{"formula": "MnKBr3", "sg": "Pnma, #62", "xc": "r2SCAN+U+rVV10", "averaged K self-IFC [N/m]": 27, "averaged Mn self-IFC [N/m]": 74, "averaged Br self-IFC [N/m]": 55}
{"formula": "AgAlGeSe4", "sg": "I-4", "xc": "r2SCAN+rVV10", "high-frequency edge of the phonon DOS [cm^-1]": 383, "highest LO phonon frequency at Γ [cm^-1]": 383, "mean phonon frequency [cm^-1]": 168, "ΘD from the first moment of the phonon DOS [K]": 323, "largest phonon band gap [cm^-1]": 52, "zero-point energy [meV atom⁻¹]": 31.3}
{"formula": "elpasolite Cs2NaYBr6", "sg": "Fm-3m", "xc": "r2SCAN+rVV10", "energy above the convex hull [meV atom⁻¹]": 0.0, "cohesive energy [eV/atom]": 3.70, "mass per unit volume [g/cm3]": 4.04, "experiment": "Cs2NaYBr6 (Fm-3m): density 3.9 g/cm³ (Ce-doped)"}
{"formula": "low-barium disilicate", "xc": "r²SCAN", "F_vib including zero-point energy at 50 K [meV atom⁻¹]": 88, "F_vib including zero-point energy at 100 K [meV atom⁻¹]": 86, "F_vib including zero-point energy at 200 K [meV atom⁻¹]": 76, "F_vib including zero-point energy at 298 K [meV atom⁻¹]": 60, "F_vib including zero-point energy at 600 K [meV atom⁻¹]": -20, "F_vib including zero-point energy at 1000 K [meV atom⁻¹]": -179}
{"formula": "CuInSnS4", "sg": "Imma", "xc": "r²SCAN", "highest polar longitudinal optical phonon frequency [cm^-1]": 353}
{"formula": "WHfSrO6", "sg": "P-31c, #163", "case": "at T = 600 K", "xc": "r²SCAN", "cubic-to-harmonic force ratio in percent at classical thermal displacements": 21, "percentage share of four-phonon interactions in the scattering of heat-conducting phonons": 12, "wave-like tunneling share of κL in percent": 23}
{"formula": "caesium zinc phosphate", "sg": "Pna2_1, #33", "xc": "r²SCAN", "directionally averaged high-frequency permittivity": 2.59}
{"formula": "gallium orthoarsenate", "sg": "C222_1, #20", "xc": "r²SCAN", "refractive index na (E ∥ a)": 1.661, "refractive index for polarisation parallel to the b-axis": 1.660, "refractive index for light polarized along the c axis": 1.655}